DFT results

We ran HSE06 (partly with r2SCAN force constants) + T-matrix and Boltzmann transport on Li on Hf's site in monoclinic HfO2 (P21/c) (charge -3, no free-carrier scattering, 1e20 defects/cm³, 300 K, relaxation-time approximation) (remark: the same calculation in r2SCAN missed its lab check on dopants that give free carriers; the defect's scattering is probably a little low; the host's anharmonic force constants fit less well than usual; rough, as an atom is too loosely held to be harmonic) and found that its frequency below which phonons carry 50% of the heat is 2.1 THz and its phonon MFP at 50% thermal conductivity accumulation is 29 nm.
We ran HSE06 (partly with r2SCAN force constants) + T-matrix and Boltzmann transport on W on In's site in ZnInGaO4 (R3m) (ordered model, charge +3, no free-carrier scattering, 1e20 defects/cm³, 300 K, relaxation-time approximation) (remark: the same calculation in r2SCAN missed its lab check on dopants that give free carriers; the defect's scattering is probably a little low; the change in the bonds probably reaches beyond the atoms calculated; the real, disordered material conducts heat much less well) and found that its frequency below which phonons carry 50% of the heat is 1.2 THz and its phonon MFP at 50% thermal conductivity accumulation is 260 nm.
We ran PBEsol (partly with r2SCAN force constants) + T-matrix and Boltzmann transport on a substitutional Se impurity at the C site in 4H-SiC (P63mc) (4H polytype, hexagonal (h) C site, neutral, 1e20 defects/cm³, 300 K, relaxation-time approximation) (remark: the same calculation in r2SCAN missed its lab check; from a small supercell, whose images affect the defect strongly) and found that its frequency below which phonons carry 50% of the heat is 2.3 THz and its phonon MFP at 50% thermal conductivity accumulation is 1500 nm.
We ran HSE06 (partly with r2SCAN force constants) + T-matrix and Boltzmann transport on interstitial Fe in C (Fd-3m) (charge -1, 1 unpaired electron, no free-carrier scattering, 1e20 defects/cm³, 300 K, relaxation-time approximation) (remark: the same calculation in r2SCAN missed its lab check on dopants that give free carriers; leaves out scattering by the defect's spin or reorientation; rough, as its spin state depends on the k-points) and found that its frequency below which phonons carry 50% of the heat is 7.4 THz and its phonon MFP at 50% thermal conductivity accumulation is 150 nm.
When Ta on a lattice site in diamond cubic Si (charge -1, 2 unpaired electrons, no free-carrier scattering, 1e20 defects/cm³, 300 K, relaxation-time approximation) is calculated with PBEsol (partly with r2SCAN force constants) + T-matrix and Boltzmann transport (remark: the same calculation in r2SCAN missed its lab check on dopants that give free carriers; leaves out scattering by the defect's spin or reorientation; from a small supercell, whose images affect the defect strongly), the frequency below which phonons carry 50% of the heat is 2.6 THz and the phonon MFP at 50% thermal conductivity accumulation is 96 nm.
When interstitial Zn in wurtzite AlN (P63mc) (charge +2, no free-carrier scattering, 1e20 defects/cm³, 300 K, relaxation-time approximation) is calculated with PBEsol (partly with r2SCAN force constants) + T-matrix and Boltzmann transport (remark: the same calculation in r2SCAN missed its lab check on dopants that give free carriers; the defect's scattering is probably a little low), the frequency below which phonons carry 50% of the heat is 4.7 THz and the phonon MFP at 50% thermal conductivity accumulation is 110 nm.
When interstitial H in wurtzite BeO (P63mc) (charge +1, no free-carrier scattering, 1e20 defects/cm³, 300 K, relaxation-time approximation) is calculated with HSE06 (partly with r2SCAN force constants) + T-matrix and Boltzmann transport (remark: the same calculation in r2SCAN missed its lab check on dopants that give free carriers; the defect's scattering is probably a little low; rough, as an atom is too loosely held to be harmonic), the frequency below which phonons carry 50% of the heat is 9.8 THz and the phonon MFP at 50% thermal conductivity accumulation is 47 nm.
We ran PBEsol (partly with r2SCAN force constants) + T-matrix and Boltzmann transport on interstitial Fe in cubic BAs (F-43m) (neutral, 2 unpaired electrons, 1e20 defects/cm³, 300 K, relaxation-time approximation) (remark: the same calculation in r2SCAN missed its lab check; leaves out scattering by the defect's spin or reorientation; from a small supercell, whose images affect the defect strongly) and found that its frequency below which phonons carry 50% of the heat is 2.4 THz and its phonon MFP at 50% thermal conductivity accumulation is 550 nm.